Compound; Symmetry; System; Theory; Remark; Result
gallium zinc oxide (amorphous, 1 Ga per 5 Zn); -; "O atom (neighbours Zn at 1.83 Å (which has 3 O), Zn at 1.90 Å (4 O), Zn at 1.94 Å (4 O); 2.76 Å from the defect) at an O vacancy holding one H (charge +1; as H on metal; the missing O was bonded to 1 Ga and 2 Zn; nearest metals Ga at 1.9 Å, Zn at 2.0 Å, Zn at 2.6 Å, Zn at 2.8 Å and Zn at 2.9 Å)"; HSE06 on r²SCAN geometries; "such values missed their lab check; a learned potential made the glass; includes a lasting rearrangement of the glass"; "quadrupole coupling C_Q of ¹⁷O 4.48 MHz; field-gradient asymmetry η 0.57"
amorphous Al2O3 with 7.2 OH per nm²; -; "reaction O-H* + AlMe2(OiPr) → O-AlMe2* + iPrOH (AlMe2(OiPr) = isopropoxodimethylaluminium) at a full inhibitor layer of (dimethylamino)trimethylsilane (bound by SiMe3(NMe2) + H* → SiC3H9* + C2H7N; 2.7 per nm²), less one molecule per cell,, 1.11 nm² cell"; r²SCAN+rVV10; "not checked against measurements; one patch of a glass that a learned potential made; the slab has a lower form"; "transition-state energy (relative to the separated reactants) -2.37 eV; activation barrier (from the adsorbed state) 0.03 eV; shift of the transition-state energy by the inhibitor (inhibited less uninhibited surface, each at its best site) 0.04 eV; reaction energy (from the separated reactants to the adsorbed products) -2.40 eV; reaction energy (from the separated reactants to the separated products) -1.62 eV"
CaCu5; P6/mmm; -; DFT (PBEsol); not checked against measurements; "Fermi surface area summed over both spins 32.8 Å⁻²; mean Fermi velocity 8.09 ×10⁵ m/s; density of states at the Fermi level 0.389 states/(eV atom)"
adsorbate-free W(100); -; one impact of a neutral 15 eV He atom, incident along the normal, on a line that passes 1.45 Å from W at the top and 1.35 Å from W 1.5 Å below the top, slab at 0 K; PBEsol molecular dynamics; "not checked against measurements; the slab relaxed to another structure in this functional; one trajectory, not a mean"; "greatest depth of the He (below the host's highest atom, negative above it) 9.45 Å; greatest recoil energy of any of the slab's atoms 1.34 eV"
Si-N bond breaking in silicon nitride (modeled by the cluster Si(NH2)2F-NHSiH3) by an aqueous etchant of HF plus H3PO4; -; 3 extra explicit H2O, [preassociated etchant] = 1 M, associative mechanism; r²SCAN-D4/SMD//B3LYP-D4; this method missed its lab check; "Gibbs energy of the fourth transition state relative to the separated reactants (2 H transfers, 25 °C) -75.1 kJ/mol; Gibbs energy of the fourth intermediate relative to the separated reactants (adduct, 25 °C) -123.1 kJ/mol; Gibbs energy of the fifth transition state relative to the separated reactants (Si-N breaks, 25 °C) -87.7 kJ/mol; Gibbs energy of the product complex relative to the separated reactants (25 °C) -114.4 kJ/mol"
Mo; Im-3m; nitrogen interstitial at a coherent twin boundary (CTB) lying on (112); r2SCAN meta-GGA; "not checked against measurements; may not be converged with the cell's size"; segregation energy (on the lowest site in the fault, negative if bound) -1.369 eV
Ca-Si co-doped wurtzite GaN with 8.33% Ca and 8.33% Si on the cation sites; -; stress-free, Ga40Ca4Si4N48 SQS supercell, one configuration, monodomain; DFT (PBEsol); not checked against measurements; "piezoelectric constant e33 0.77 C/m²; piezoelectric constant e31 -0.39 C/m²; piezoelectric constant e15 -0.33 C/m²; piezoelectric constant e31,f of a clamped film -0.63 C/m²"
EtCOOH adsorbed on α-quartz SiO2(0001) with 9.7 geminal silanols per nm²; -; coverage 0.70 per nm², intact; ωB97M-V//r²SCAN+rVV10; the same calculation in r2SCAN+rVV10 missed its lab check; adsorption energy (negative if bound) -0.70 eV
Co substituting for one Ta atom in the first layer of the Ta(110) surface; -; -; BEEF-vdW on rescaled rev-vdW-DF2 geometries; "the same calculation in rev-vdW-DF2 missed its lab check on pure metals; a lower magnetic state may have been missed; reference state: a lower magnetic state may have been missed"; segregation energy (from the like site 4.6 Å deep, negative if this site is favored) -0.29 eV
C1 Ti1; Fm-3m; neutral C vacancy defect (Vac_C), Δμ_C = 0 relative to the pure element; RPBE on rescaled r²SCAN geometries; not checked against measurements; defect formation energy 0.52 eV
Zn-Ti co-doped wurtzite Al0.67Sc0.33N with 4.17% Zn and 4.17% Ti on the cation sites; -; stress-free, Al28Sc16Ti2Zn2N48 SQS supercell, one configuration; r²SCAN+rVV10; -; "mean Born effective charge of Al (perpendicular to c) 2.68 e; mean Born effective charge of Al (along c) 2.80 e; mean Born effective charge of Sc (perpendicular to c) 3.01 e; mean Born effective charge of Sc (along c) 3.28 e; mean Born effective charge of Ti (perpendicular to c) 3.49 e; mean Born effective charge of Ti (along c) 4.18 e"
subsurface interstitial H under the Si-terminated IrSi(011) surface; -; axes b < a < c, 1.3 H atoms/nm², most stable site 2.15 to 4.3 Å deep; rev-vdW-DF2; -; "largest displacement of a host atom 0.26 Å; strain energy of the host lattice 0.17 eV"
the reaction Ti(N(CH3)2)4* → Ti(N(CH3)2)3* + N(CH3)2* on Si-terminated C49-TiSi2(021) (axes a < c < b); -; -; optB88-vdW//rev-vdW-DF2; the same calculation in rev-vdW-DF2 missed its lab check; "activation barrier from the adsorbed reactant 0.35 eV; energy of the transition state relative to the gas-phase reactant -1.46 eV"
c-BN; -; substitutional P impurity at the B site (P_B), dopant-favourable growth limit, (Δμ_P, Δμ_B) = (0, -1.6) eV with respect to the elements; r²SCAN with HSE06 band edges; not checked against measurements; "formation energy with Fermi level at valence band top (charge +1) 3.06 eV; formation energy with Fermi level at valence band top (charge 0) 7.65 eV"
gas-phase dissociation Ir(EtCp)(CO)2⁻ → Ir(CO)2 + EtCp⁻; -; -; ωB97M-V//ωB97X-D3(BJ); not checked against measurements; dissociation energy at 0 K 2.42 eV
perovskite-type SrTiO3 in which lanthanum replaces 3 of the strontium atoms and aluminum replaces 3 of the titanium atoms in 8 formula units; -; single SQS, zero stress, space group P1, pseudocubic axes with a ≤ b ≤ c; DFT (PBEsol); not checked against measurements; "lattice constant a 3.833 Å; lattice constant b 3.834 Å; lattice constant c 3.874 Å; volume per formula unit 56.93 Å³; mean bond angle at the anions that join octahedra 169.7 degrees"